DFT results

compound, symmetry, system, method, remark, result
the reaction SiHN(CH3)2* → SiN(CH3)2* + H* on Si-terminated NiSi2(111), -, -, rev-vdW-DF2, not checked against measurements, reaction energy with each species adsorbed separately -0.14 eV
ferroelectric LiNbO3, -, Cr(Nb), HSE06, a charge may not be stable; this method missed its lab check on levels, "0–0 transition energy for electron capture starting from charge state -1 2.96 eV; lattice reorganization energy λ (e⁻ capture, initial q = -1) 1.42 eV; average phonon energy ⟨ħω⟩ for electron trapping at a defect of charge -1 84 meV; S (Huang–Rhys, lower bound) for e⁻ capture at q = -1 17.0; classical barrier for electron capture by multiphonon emission at a center of charge -1 0.41 eV; photoluminescence peak energy for radiative recombination of a conduction-band electron with the defect in charge state -1 1.53 eV"
gaseous SiF3(NEtMe), -, name: (ethylmethylamino)trifluorosilane, binary-encounter-Bethe (BEB) theory on Hartree-Fock orbitals with an ωB97M-V threshold, not checked against measurements, total electron impact ionisation cross-section at 70 eV 13.8 Å²; total electron impact ionisation cross-section at 100 eV 14.1 Å²; total electron impact ionisation cross-section at 200 eV 12.0 Å²; total electron impact ionisation cross-section at 500 eV 7.50 Å²; total electron impact ionisation cross-section at 1000 eV 4.66 Å²
amorphous Si3N4 bearing 4.3 fluorine atoms and 4.3 NH groups per square nanometer, -, "reaction F* + Hf(NMe2)4 → NMe2* + HfF(NMe2)3 (Hf(NMe2)4 = tetrakis(dimethylamido)hafnium), 1.16 nm² surface unit cell", optB88-vdW//r²SCAN+rVV10, not checked against measurements; its edge-sharing tetrahedra may be unusually reactive; one patch of a glass that a learned potential made; the gaseous product is hardly bound there; the slab has a lower form, energy change of reaction from isolated reactants to adsorbed products -0.62 eV
4H-SiC, -, "(C(i)–N(i)) defect complex, 4H polytype, charge 0, spin 1/2, about C1 symmetry, nucleus: Si with 4 C at 1.84 to 1.89 Å, 2.75 Å from the atom with the most spin", HSE06, this charge is never the stable one; the isotropic part lacks core polarization, smallest-magnitude principal value of the ²⁹Si hyperfine tensor -95.0 MHz; intermediate-magnitude principal value of the ²⁹Si hyperfine tensor -95.8 MHz; largest-magnitude principal component of A(²⁹Si) -117 MHz
monoclinic HfO2, P21/c, "F on O's site next to interstitial N, in its lowest form at each charge", DD-r²SCAN, not checked against measurements, "lowest principal value of the force dipole tensor at defect charge q = 0 (positive when it dilates the crystal) 2.6 eV; intermediate principal elastic dipole component, charge 0 (sign convention: positive = expansive) 8.8 eV; highest principal component of the elastic dipole tensor, P_max (charge state 0, positive for expansion of the host) 11.4 eV"
Ge•(Si₂Ge) dangling bond near the relaxed Si0.25Ge0.75(001)/SiO2 boundary, -, "1.4 Å into the Si0.25Ge0.75 from interface 1, total charge +1, reaction: Ge-H + H on an anion → bare Ge + H2", HSE06, one path at one site in one model; this method missed its lab check, barrier height for the reverse reaction 0.42 eV
"Si0.5Ge0.5(100)-(2×1) with one Cl per dimer atom, after F substitution of 4.9 Cl per nm²", -, surface unit cell of 1.23 nm², r²SCAN+rVV10, "a rebuilt layer, which a real surface needn't reach; one random arrangement of the alloy", "average Bader charge before modification on lifted surface Si bonded to 3 added F 1.05 e; post-modification mean Bader charge, lifted surface Si bonded to 3 added F 2.68 e; average pre-modification Si–Ge bond distance over the unbroken backbonds of lifted surface Si coordinated to 3 added F 2.461 angstrom; average length of the intact Si–Ge back bonds after surface modification (lifted surface Si bonded to 3 added F) 2.354 angstrom"